First-principles data

rev-vdW-DF2 gives Nb(CH3)Cl adsorbed on Si-terminated NbSi2(10-12) a r(Nb–Cl) within the adsorbate of 2.33 Å.